Simulation summary

Crystal; Symmetry; Case; Theory; Remark; Result; observed
HgGeCl6; R-3; -; PET-MAD-S 1.6+D3(BJ) (machine-learned potential); without LO-TO splitting; highest-frequency Γ mode without LO–TO splitting 310 cm^-1; -
Cu3AsSe4; P-43m; -; r2SCAN-L; -; E_form -0.2 eV per atom; Cu3AsSe4 (I-42m): formation enthalpy -157.2 kJ/mol (298 K, EMF)
wurtzite GaN; P63mc; +1.5% shear strain between [0001] and [1-100]; PBEsol+D3; -; "energy difference ΔE with respect to the unstrained lattice 0.706 meV/atom; shearing stress 1.338 GPa"; -
MgCdZn2Te3S; Cm; -; r²SCAN; -; "mean S–neighbor distance (4 nearest neighbors) 2.458 Å; mean Te–neighbor distance (4 nearest neighbors) 2.731 Å"; -
Cs5H3F2; C2/m; -; r²SCAN; doubtful; hole eff. mass (directional harmonic avg.) 2.076 mₑ; -
Mg4RhPd2Au; R-3m; +1% uniaxial strain along [0001]; HISS+SOC; -; calculated energy gap 0.0 eV; -
SnSi3O8; C2/m; in the unit cell of GeSi3O8; LDA; -; calculated energy gap 4.5 eV; -
SrCaI2Br2; P-1; -; TASK; -; calculated E_g (direct) 5.234 eV; -
K2AgLiTeSe; I2_12_12_1; -; PET-MAD-S 1.6 (machine-learned potential); without LO-TO splitting; highest-frequency Γ mode without LO–TO splitting 287 cm^-1; -
MgYPdAu; F-43m; -; HSE06; doubtful: it includes the strain energy of another functional's geometry; E_form -0.9 eV per atom; -
ZrTi2Se6; R-3; (0001)-plane biaxial strain: +3%; HSE06+D3(BJ); -; "energy difference ΔE with respect to the unstrained lattice 17.63 meV/atom; mean in-plane normal stress in the tension-positive convention 4.222 GPa"; -
MgBeSn2P4; I-4; -; PBEsol; doubtful; static ε_r 13; -